1. methylated amorphous SiO2 (a model of SiOCH), with 2.8 Si-CH3 and 1.4 OH per nm², MoO2Cl2 adsorbed on a full inhibitor layer of butylphosphonic acid (bound by BuPO3H2 + OH* → PC4H10O3* + H2O; 0.7 per nm²), 1.45 nm² cell: r2SCAN+rVV10 (remark: not checked against measurements; one patch of a glass that a learned potential made; the slab may have a lower form) ΔE_ads for the molecularly adsorbed state (negative = stable) -0.92 eV
2. OH- and NH-terminated β-Si3N4(0001) (6.0 OH/nm², 6.0 NH/nm²), bis(ethylcyclopentadienyl)ruthenium adsorbed on a full inhibitor layer of (dimethylamino)trimethylsilane (bound by SiMe3(NMe2) + H* → SiC3H9* + C2H7N; 2.0 per nm²), 1.50 nm² supercell: rev-vdW-DF2//r2SCAN+rVV10 (remark: not checked against measurements; the slab has a lower form) ΔE_ads for the molecularly adsorbed state (negative = stable) -0.56 eV
3. bare W(110), tetrakis(dimethylamido)zirconium adsorbed on a full inhibitor layer of acetic acid (bound by AcOH → C2H3O2* + ½ H2; 7.4 per nm²), 1.48 nm² cell: rev-vdW-DF2//r2SCAN+rVV10 (remark: not checked against measurements) ΔE_ads for the molecularly adsorbed state (negative = stable) -0.51 eV
4. amorphous Al2O3 surface with an OH density of 7.2 nm⁻², MoCl5 adsorbed on a full inhibitor layer of 1-octanethiol (bound by OctSH + OH* → C8H17S* + H2O; 4.5 per nm²), 1.11 nm² supercell: optB88-vdW//r2SCAN+rVV10 (remark: not checked against measurements; one patch of a glass that a learned potential made; the slab has a lower form) ΔE_ads for the molecularly adsorbed state (negative = stable) -0.68 eV
5. bare TiN(100) surface, H2 adsorbed on a full inhibitor layer of 3-hexyne (bound by hexyne → C6H9* + ½ H2; 2.8 per nm²), 1.78 nm² supercell: r2SCAN+rVV10 (remark: this method missed its lab check on layers' densities and losses) ΔE_ads for the molecularly adsorbed state (negative = stable) -0.22 eV
6. clean Cu(111) surface, bis(ethylcyclopentadienyl)ruthenium adsorbed on a full inhibitor layer of acetic acid (bound by AcOH → C2H3O2* + ½ H2; 6.7 per nm²), 1.48 nm² supercell: rev-vdW-DF2//r2SCAN+rVV10 (remark: not checked against measurements) ΔE_ads for the molecularly adsorbed state (negative = stable) -0.40 eV
7. clean Ru(0001) surface, (cyclopentadienyl)tris(dimethylamido)hafnium adsorbed on a full inhibitor layer of acetylacetone (enol) (bound by Hacac → C5H7O2* + ½ H2; 2.5 per nm²), 1.57 nm² supercell: rev-vdW-DF2//r2SCAN+rVV10 (remark: not checked against measurements) ΔE_ads for the molecularly adsorbed state (negative = stable) -0.87 eV
8. amorphous HfO2 surface with an OH density of 6.7 nm⁻², HfCl4 adsorbed on a full inhibitor layer of bis(dimethylamino)dimethylsilane (bound by SiMe2(NMe2)2 + H* → SiC4H12N* + C2H7N; 1.7 per nm²), 1.19 nm² supercell: r2SCAN+rVV10 (remark: not checked against measurements; includes a rearrangement of the surface; one patch of a glass that a learned potential made) ΔE_ads for the molecularly adsorbed state (negative = stable) -2.20 eV
9. hydroxylated monoclinic ZrO2(-111), with 4.5 bridging OH per nm², tricarbonyl(trimethylenemethane)ruthenium adsorbed on a full inhibitor layer of bis(dimethylamino)dimethylsilane (bound by SiMe2(NMe2)2 + H* → SiC4H12N* + C2H7N; 2.3 per nm²), less one molecule per cell,, 1.33 nm² cell: HSE06-D3(BJ)//r2SCAN+rVV10 (remark: not checked against measurements) ΔE_ads for the molecularly adsorbed state (negative = stable) -1.05 eV
10. bare Si-Co-Si-terminated CoSi2(111) surface, tetrakis(dimethylamido)hafnium adsorbed, 1.10 nm² supercell: optB88-vdW//r2SCAN+rVV10 (remark: not checked against measurements) ΔE_ads for the molecularly adsorbed state (negative = stable) -3.08 eV
11. amorphous InGaZnO4 with 6.9 OH per nm², tetrakis(dimethylamido)hafnium adsorbed on a full inhibitor layer of butanethiol (bound by BuSH + OH* → C4H9S* + H2O; 5.2 per nm²), less one molecule per cell,, 1.16 nm² cell: optB88-vdW//r2SCAN+rVV10 (remark: not checked against measurements; one patch of a glass that a learned potential made; the slab has a lower form) ΔE_ads for the molecularly adsorbed state (negative = stable) -0.90 eV
12. clean Mo(110) surface, MoCl5 adsorbed on a full inhibitor layer of pivalic acid (bound by tBuCOOH → C5H9O* + O* + ½ H2; 2.6 per nm²), 1.54 nm² supercell: rev-vdW-DF2//r2SCAN+rVV10 (remark: not checked against measurements; it binds more strongly between the inhibitors; the adsorbed precursor is ionized, so this holds only at about one per cell) ΔE_ads for the molecularly adsorbed state (negative = stable) -0.81 eV
13. amorphous TiO2 surface with an OH density of 4.1 nm⁻², MoCl5 adsorbed on a full inhibitor layer of 3-hexyne (bound by hexyne + H* → C6H11*; 2.7 per nm²), less one molecule per cell,, 1.46 nm² supercell: r2SCAN+rVV10 (remark: not checked against measurements; one patch of a glass that a learned potential made) ΔE_ads for the molecularly adsorbed state (negative = stable) -1.45 eV
14. (110) face of silicon in which every outermost atom carries one hydrogen atom, SnCl4 adsorbed, 1.25 nm² supercell: ωB97M-V//r2SCAN+rVV10 (remark: not checked against measurements) ΔE_ads for the molecularly adsorbed state (negative = stable) -0.43 eV